Computed values

Formula & Symmetry & System & Functional & Remark & Electron effective mass [m_e] \\
\hline
ordered ZnGa1.5Al0.5O4 & R-3m, No. 166 & +3.6% shear strain between [1-100] and [0001] & r²SCAN & - & 0.28 \\
AlAgGeS4 & I-4, No. 82 & - & TASK & doubtful & 1.42 \\
wurtzite-stannite Cu2ZnGeS4 & Pmn21 & - & DFT-LDA & - & 0.13 \\
LaTaN2O & Fmmm & -3% uniaxial strain along [100] & r²SCAN & doubtful & 0.25 \\
Ta4Co5P5 & I-4 & at 4 GPa & GGA-PBEsol & doubtful & 1.72 \\
LaYNa2O4 & P2/m, No. 10 & - & DFT-LDA & - & 0.45 \\
Ge3SbO4F3 & P1 & on the lattice of Ge3PO4F3 & GGA-PBEsol & - & 1.46 \\
FeZnRbCsH6 & P3m1, No. 156 & - & HSE & doubtful & 1.01 \\
alpha′-gallium(III) sulfide & Cc, No. 9 & - & DFT-LDA & - & 0.25 \\
ordered Ba0.5Sr0.5Zr0.5Ti0.5O3 & F-43m, No. 216 & +3% uniaxial strain along [001] & rev-vdW-DF2 & - & 0.61 \\
AuCs2H5 & I4mm, No. 107 & -3% biaxial strain in the (001) plane & r²SCAN & - & 0.70 \\
ordered Cs3Ta0.5Nb0.5Se4 & P-43m, No. 215 & - & GGA-PBEsol & - & 0.87 \\